Computed values

With LDA, we obtain for AlB3N2P2 [P-6m2] a harmonic average of the effective mass of holes over crystal directions of 0.196 m0, a Hill shear modulus of 39.14 GPa, a Young's modulus (Voigt–Reuss–Hill average) of 100.7 GPa, a C11 of 376.4 GPa and a C12 of 211.7 GPa.
With LDA, we obtain for ordered Hf0.25Ti0.75O2 [P2/m, #10] (under biaxial strain of -1.5% in the (100) plane) a harmonic average of the effective mass of holes over crystal directions of 3.061 m0, an energy relative to the unstrained structure of 4.814 meV per atom and a mean in-plane stress (negative in compression) of -4.732 GPa.
With optB88-vdW, we obtain for W4SeTe7 [Pm] (remark: doubtful) a harmonic average of the effective mass of holes over crystal directions of 0.579 m0.
Calculations on AlGa2P3 [C222, #21] with PBE yield a harmonic average of the effective mass of holes over crystal directions of 0.252 m0.
Calculations on silver orthovanadate [I-42m, #121] with PBEsol yield a harmonic average of the effective mass of holes over crystal directions of 1.414 m0.
With RPBE, we obtain for alpha-LiFeO2-type lithium indium oxide (under biaxial strain of -2.4% in the (001) plane) a harmonic average of the effective mass of holes over crystal directions of 1.221 m0, an energy relative to the unstrained structure of 8.222 meV per atom and a mean in-plane stress (negative in compression) of -4.045 GPa.
With LDA, we obtain for ordered ZnTe0.75Se0.25 [P-43m, #215] a harmonic average of the effective mass of holes over crystal directions of 0.183 m0, a Hill shear modulus of 27.39 GPa, a Young's modulus (Voigt–Reuss–Hill average) of 71.11 GPa, a C11 of 82.64 GPa and a C12 of 46.78 GPa.
With rSCAN, we obtain for Ti3Si5C8 [P-4, #81] (cell parameters taken from Zr3Si5C8) (remark: doubtful) a harmonic average of the effective mass of holes over crystal directions of 2.136 m0.
With PBE, we obtain for GeSi2O6 [C2, #5] (+2% (001) biaxial strain, out-of-plane dimension fixed) (remark: doubtful) a harmonic average of the effective mass of holes over crystal directions of 3.640 m0.
With PBE, we obtain for AlIn3Sc3N7 [Cm, #8] (under biaxial strain of +3% in the (001) plane) (remark: doubtful) a harmonic average of the effective mass of holes over crystal directions of 0.810 m0.
Calculations on ordered W0.75Mo0.25O3 [I4mm, #107] (-3% (001) biaxial strain, out-of-plane dimension fixed) with PBEsol (remark: doubtful) yield a harmonic average of the effective mass of holes over crystal directions of 1.529 m0.
Calculations on Sr4Cl5F3 [P-43m] (on the lattice of Ca4Cl5F3) with PBEsol (remark: doubtful) yield a harmonic average of the effective mass of holes over crystal directions of 1.056 m0.
Calculations on β-Si3N4 [P63/m] with GFN1-xTB (tight binding) yield a harmonic average of the effective mass of holes over crystal directions of 1.701 m0.
With optB88-vdW, we obtain for ordered RbCl0.6Br0.4 [Immm, #71] (under biaxial strain of -0.5% in the (001) plane) (remark: doubtful) a harmonic average of the effective mass of holes over crystal directions of 1.886 m0.
Calculations on Sc2LuLaO6 [Pm, #6] with r²SCAN (remark: doubtful) yield a harmonic average of the effective mass of holes over crystal directions of 1.459 m0.
Calculations on InGaAl2N4 [P-42m] with LDA yield a harmonic average of the effective mass of holes over crystal directions of 0.516 m0.
With r2SCAN+D4, we obtain for LiBaLaTeO6 [F-43m] (remark: doubtful) a harmonic average of the effective mass of holes over crystal directions of 1.299 m0.
Calculations on H2PbCo2As2O10 [C2/m, #12] with PBE (remark: doubtful) yield a harmonic average of the effective mass of holes over crystal directions of 6.167 m0.
With PBE, we obtain for ordered Ga0.5Al0.5N [P3m1, #156] (under biaxial strain of -1.2% in the (0001) plane) a harmonic average of the effective mass of holes over crystal directions of 0.706 m0, an energy relative to the unstrained structure of 4.524 meV per atom and a mean in-plane stress (negative in compression) of -5.363 GPa.
With LDA, we obtain for InNaF4 [R-3m, #166] (remark: doubtful) a harmonic average of the effective mass of holes over crystal directions of 3.216 m0.
Calculations on YLuO3 [P3m1, #156] (cell parameters taken from LaYO3) with mBJ yield a harmonic average of the effective mass of holes over crystal directions of 1.354 m0.
With PBEsol, we obtain for Bi2VSbO8 [I-4] a harmonic average of the effective mass of holes over crystal directions of 1.203 m0.
With PBE, we obtain for Sc2GaInN4 [R3m, #160] (under biaxial strain of +1.5% in the (0001) plane) a harmonic average of the effective mass of holes over crystal directions of 0.528 m0, an energy relative to the unstrained structure of 5.148 meV per atom and a mean in-plane stress (negative in compression) of 3.905 GPa.
Calculations on spinel CdY2S4 [Fd-3m, #227] (external pressure of 1.5 GPa) with PBEsol yield a harmonic average of the effective mass of holes over crystal directions of 0.480 m0.
With PBE, we obtain for Cu5YBa2S6 [C2/m, #12] (under biaxial strain of -1.5% in the (100) plane) a harmonic average of the effective mass of holes over crystal directions of 0.712 m0, an energy relative to the unstrained structure of 3.615 meV per atom and a mean in-plane stress (negative in compression) of -1.815 GPa.
Calculations on ScSbO4 [Cmmm, #65] (+1.8% shear, axes [001] and [010]) with mBJ (remark: doubtful: the differences between the cells may be largely numerical noise or rounding) yield a harmonic average of the effective mass of holes over crystal directions of 2.237 m0.
Calculations on rutile titania [P42/mnm, #136] (under biaxial strain of -2% in the (001) plane) with GFN1-xTB (tight binding) yield a harmonic average of the effective mass of holes over crystal directions of 0.797 m0, an energy relative to the unstrained structure of 6.035 meV per atom and a mean in-plane stress (negative in compression) of -5.443 GPa. Measurements on unstrained TiO2 (anatase, I41/amd) find a hole mass of 0.8 m_e (298 K).
Calculations on LuYLa2O6 [P3m1, #156] with revPBE (remark: doubtful) yield a harmonic average of the effective mass of holes over crystal directions of 3.972 m0.
With WC, we obtain for Mo2W2S7Se [Pm, #6] (-3% axial strain along [010] at fixed cross-section) a harmonic average of the effective mass of holes over crystal directions of 0.757 m0.
With LDA, we obtain for zinc-blende gallium(III) nitride (under biaxial strain of +3% in the (110) plane) a harmonic average of the effective mass of holes over crystal directions of 0.323 m0, an energy relative to the unstrained structure of 26.08 meV per atom and a mean in-plane stress (negative in compression) of 12.14 GPa. In experiments on unstrained GaN (P63mc), the hole mass is 0.6 m_e (density-of-states).
Calculations on Sc3GaO6 [R3] (-1.5% biaxial strain in the (11-20) plane) with revTPSS (remark: doubtful) yield a harmonic average of the effective mass of holes over crystal directions of 1.285 m0.
Calculations on SnZrHf2O8 [P-4m2, #115] with PBE (remark: doubtful) yield a harmonic average of the effective mass of holes over crystal directions of 1.339 m0.